| Crystal | Symmetry | Theory | ΔHf [eV atom⁻¹] |
|---|---|---|---|
| HfSn3Ge2Si2O16 | P1 | PBEsol | -2.06 |